First-principles data

We ran transition-state theory on RPBE//r²SCAN+rVV10 on the reaction OH* + MeSO3H → O3SMe* + H2O (surface group's replacement) on amorphous SiO2 with 4.1 OH groups per square nanometer (1.45 nm² cell) (remark: not checked against measurements; one patch of a glass that a learned potential made) and found that its log10[k(400 °C)/s⁻¹], starting from the adsorbed state is 2.2.